First-principles data

triclinic In2Ga5GeP2Sb6 (space group P1), long dopant–dopant distance by r²SCAN => d_min(Ge–Ge) 6.075 Å
Ti8Al7Ge (space group Fmmm), middle pair by r²SCAN => d_min(Ge–Ge) 4.006 Å
triclinic In2Ga5GeP2As6 (space group P1), near pair by r²SCAN => d_min(Ge–Ge) 4.053 Å